DFT results

hybrid DFT (HSE06) run on near-interface O vacancy in a-SiO2/β-Ga2O3(010), 2.4 Å into the β-Ga2O3 from interface 1, at a site bonded to 4 Ga (remark: one site in one model; this method missed its lab check) finished: A_iso(69Ga) of the atom with the highest spin population, q = +1 = 2563.5 MHz
hybrid DFT (HSE06) run on Ga_As near the pseudomorphic Al0.25Ga0.75As/GaAs(001) heterointerface, 0.9 Å into the GaAs from interface 1, at a site bonded to 4 Ga (remark: one site in one model; this method missed its lab check) finished: A_iso(69Ga) of the atom with the highest spin population, q = +1 = -95.8 MHz